Simulation summary

According to HSE, Hf4ZrC4 in I4/m has a D(E) averaged from about 0.4 eV below to about 0.4 eV above EF of 0.219 states/eV per atom.
According to HSE, a neutral Al-on-Ge antisite in EuAl2Ge2 in P-3m1 (30-atom cell) has a D(E) averaged from about 0.4 eV below to about 0.4 eV above EF of 0.189 states/eV per atom, a spin polarization near EF of 33.13 %, a total spin moment per cell of 41.45 Bohr magnetons and a maximum site-projected spin moment of 6.904 Bohr magnetons.
According to r2SCAN+rVV10, a substitutional Al impurity at the Ni site (Al_Ni) in CaNi4Ga8 in C2/m (sublattice concentration 1/8) has a D(E) averaged from about 0.4 eV below to about 0.4 eV above EF of 0.313 states/eV per atom.
According to r²SCAN, a neutral Nb-on-Ca antisite (Nb_Ca) (site 1 of 2) in Ca4HfNb3N8 in R-3m (cell size N_atoms = 32) has a D(E) averaged from about 0.4 eV below to about 0.4 eV above EF of 0.324 states/eV per atom.
At the HSE12s level, YMo2Si2C in P4/mmm shows a D(E) averaged from about 0.4 eV below to about 0.4 eV above EF of 0.362 states/eV per atom.
At the LDA (VWN) level, Sc3GaO in Pmmm shows a D(E) averaged from about 0.4 eV below to about 0.4 eV above EF of 0.593 states/eV per atom.
At the LDA level, MoNi5 in Cmmm shows a D(E) averaged from about 0.4 eV below to about 0.4 eV above EF of 1.068 states/eV per atom.
According to LDA, a substitutional In impurity at the Sn site (In_Sn) (site 3 of 3) in Ru5Sn7 in I4mm (sublattice concentration 1/21) has a D(E) averaged from about 0.4 eV below to about 0.4 eV above EF of 0.713 states/eV per atom.
According to rev-vdW-DF2, HfTe in P4/nmm has a D(E) averaged from about 0.4 eV below to about 0.4 eV above EF of 0.673 states/eV per atom, an isotropic shear modulus μ (Hill approximation) of 34.88 GPa, an E_VRH of 85.36 GPa, a C11 of 149.4 GPa, a C12 of 81.86 GPa and a C13 of 24.63 GPa.
According to GGA-PBEsol, CaZn6Ge2 in P4/mmm has a D(E) averaged from about 0.4 eV below to about 0.4 eV above EF of 0.260 states/eV per atom.
At the HISS level, a neutral Ge self-interstitial (Ge_i) in SrMgZn2Ge2 in P-3m1 (cell size N_atoms = 24) shows a D(E) averaged from about 0.4 eV below to about 0.4 eV above EF of 0.203 states/eV per atom.
According to optB88-vdW, YbNiSb in F-43m (remark: 4f moments left out) has a D(E) averaged from about 0.4 eV below to about 0.4 eV above EF of 0.939 states/eV per atom and a maximum site-projected spin moment of 0.000 Bohr magnetons.
According to HSE, MnAu6CdAg in Cm has a D(E) averaged from about 0.4 eV below to about 0.4 eV above EF of 0.227 states/eV per atom, a spin polarization near EF of -7.18 %, a maximum site-projected spin moment of 4.593 Bohr magnetons and an enthalpy of mixing ΔH_mix from the C2/m end members MnAu6Ag2 and MnAu6Cd2 of -11.70 meV atom⁻¹.
According to HSE, Pd2InS3 in P-3m1 has a D(E) averaged from about 0.4 eV below to about 0.4 eV above EF of 0.336 states/eV per atom.
At the r²SCAN level, a neutral Te-site vacancy (V_Te) (6-fold site) in Ca6LaTe8 in I4/mmm (cell size N_atoms = 30) shows a D(E) averaged from about 0.4 eV below to about 0.4 eV above EF of 0.019 states/eV per atom.
According to SOGGA11, Br substituting for S (6-fold site) in Nb3S4 in P63/m (12.5% Br) has a D(E) averaged from about 0.4 eV below to about 0.4 eV above EF of 0.381 states/eV per atom.
According to PBEsol+SOC, Ni substituting for V in Mg2VO4 in Fd-3m (1 in 4) has a D(E) averaged from about 0.4 eV below to about 0.4 eV above EF of 0.397 states/eV per atom, a total spin moment per cell of 3.664 Bohr magnetons, a maximum site-projected spin moment of 1.673 Bohr magnetons and a largest magnitude of the atomic orbital moment μL of 0.223 Bohr magnetons.
According to LDA, a neutral Ti-on-Mo antisite (site 2 of 2) in TiMo2NbSe8 in Pmm2 (24-atom cell) has a D(E) averaged from about 0.4 eV below to about 0.4 eV above EF of 0.642 states/eV per atom.
At the r²SCAN level, a substitutional Ru impurity at the Rh site (Ru_Rh) (next to 12 Rh) in Rh3Pd in P4/mmm (sublattice concentration 1/24) shows a D(E) averaged from about 0.4 eV below to about 0.4 eV above EF of 1.371 states/eV per atom.
According to r2SCAN+D3(BJ), Au substituting for Ag (site 2 of 3) in Ca4MgAg3 in P4/mmm (1 in 12) has a D(E) averaged from about 0.4 eV below to about 0.4 eV above EF of 0.691 states/eV per atom.
According to GGA-PBEsol, a neutral Cu-site vacancy (V_Cu) (next to 2 Cu and 10 Pd) in Pd7Cu3 in C2/m (cell size N_atoms = 30) has a D(E) averaged from about 0.4 eV below to about 0.4 eV above EF of 1.082 states/eV per atom.
According to GGA-PBEsol, In2ScAgPd2 in I4mm has a D(E) averaged from about 0.4 eV below to about 0.4 eV above EF of 0.345 states/eV per atom and an enthalpy of mixing ΔH_mix from the P4/mmm end members In2ScPd3 and In2ScAg3 of -5.843 meV atom⁻¹.
At the r²SCAN level, Sn substituting for Al (site 1 of 3) in RuCu4Al10 in I4/mmm (1 in 20) shows a D(E) averaged from about 0.4 eV below to about 0.4 eV above EF of 0.348 states/eV per atom.
According to GGA-PBEsol, a substitutional As impurity at the Ge site (As_Ge) (site 1 of 2) in ordered Y4Ge2.5Sn0.5 in I-4 (sublattice concentration 1/10) has a D(E) averaged from about 0.4 eV below to about 0.4 eV above EF of 0.534 states/eV per atom.
According to vdW-DF3-opt1, Ti2W2C3 in R3m has a D(E) averaged from about 0.4 eV below to about 0.4 eV above EF of 0.453 states/eV per atom.
At the r²SCAN level, a substitutional Zr impurity at the Ti site (Zr_Ti) (site 2 of 2) in Al4Ti3C6 in R-3m (sublattice concentration 1/12) shows a D(E) averaged from about 0.4 eV below to about 0.4 eV above EF of 0.154 states/eV per atom.
At the HISS level, ScZr5N6 in C2/m shows a D(E) averaged from about 0.4 eV below to about 0.4 eV above EF of 0.229 states/eV per atom.
At the GGA-PBEsol level, a substitutional Sn impurity at the W site (Sn_W) in MnWN2 in P6_3/mmc (sublattice concentration 1/8) shows a D(E) averaged from about 0.4 eV below to about 0.4 eV above EF of 0.451 states/eV per atom, a spin polarization near EF of -14.25 % and a maximum site-projected spin moment of 2.079 Bohr magnetons.
According to GGA-PBEsol, TiNb12Al3 in Pmmm has a D(E) averaged from about 0.4 eV below to about 0.4 eV above EF of 1.131 states/eV per atom.
At the r²SCAN level, a substitutional Cl impurity at the P site (Cl_P) (site 2 of 7) in TaNbMo5P7 in P3m1 (sublattice concentration 1/21) shows a D(E) averaged from about 0.4 eV below to about 0.4 eV above EF of 0.442 states/eV per atom.
According to HSE, Al substituting for Sn (site 2 of 4) in La3Ru2Sn7 in P2/m (1 in 14) has a D(E) averaged from about 0.4 eV below to about 0.4 eV above EF of 0.486 states/eV per atom.
At the LDA level, Hf2ZrTi5N8 in R3m shows a D(E) averaged from about 0.4 eV below to about 0.4 eV above EF of 0.392 states/eV per atom.